* Bi2RuLiO6 [R3, rhombohedral]: r²SCAN (remark: not the ground state) mean electron effective mass 1.64 electron masses
* Ni11Si5 [Pm-3m, cubic]: MACE-MPA-0 (machine-learned potential) formation energy -0.39 eV per atom
* C2Cl3N [Cmc21, orthorhombic], at 3 GPa: DFT-LDA computed smallest direct gap 3.778 eV
* K3SbO4 [P-43n, cubic]: SCAN computed band gap 3.20 eV
* Zn4HgTe5 [R3m, rhombohedral], uniaxial [0001] strain of +2%: GGA-PBEsol volume 29.5 Å³ per atom
* NiCo5Ru4 [P-6m2, hexagonal]: r²SCAN computed band gap 0.00 eV
* ZnRu3Hf8 [P4/mmm, tetragonal]: r²SCAN volume 18.7 Å³ per atom
* In2AgAu [P3m1, trigonal], at 2 GPa: r²SCAN density of states within about 0.2 eV of the Fermi level 0.324 states/eV per atom
* Ni2Co5Fe2Si [P4/mmm, tetragonal]: PET-OMat-S (machine-learned potential) bulk modulus 190 GPa
* CoPdHf [I4mm, tetragonal]: PET-OMat-S (machine-learned potential) shear modulus (Hill average) 40.19 GPa, Young's modulus (Hill average) 110.2 GPa, elastic constant C11 166.9 GPa, elastic constant C12 134.0 GPa, elastic constant C13 122.5 GPa, elastic constant C33 194.9 GPa
* TiHfSi2C4 [P3m1, trigonal]: r²SCAN mean electron effective mass 0.63 electron masses
* CdAuSc [P4/mmm, tetragonal]: PET-OMAD-S (machine-learned potential) formation energy -0.53 eV per atom
* FeGaO4 [I41md], -0.8% biaxial strain in the (001) plane: HSE12s net magnetic moment 0.00 μB per atom
* Cu2PdTe6 [P-31m, trigonal]: SevenNet-0 (machine-learned potential) elastic constant C11 9.85 GPa, elastic constant C12 132.3 GPa, elastic constant C13 55.49 GPa, elastic constant C33 80.82 GPa, elastic constant C44 -89.34 GPa
* columbite-type tin dioxide, (100) in-plane biaxial strain of -4.5%: SCAN onset of strong absorption (10 per μm) 4.318 eV, reflectance at 589 nm 12.17 %, refractive index at 589 nm 2.071, extinction coefficient at 589 nm 0.001, refractive index at 193 nm 2.248, extinction coefficient at 193 nm 0.506 [measured: unstrained SnO2 (P42/mnm): refractive index 1.997 (at 589 nm)]
* CuNi2Rh4Co [P4mm, tetragonal]: HSE density of states within about 0.2 eV of the Fermi level 0.586 states/eV per atom, spin polarisation near the Fermi level -51.76 %, largest spin moment on one atom 2.335 μB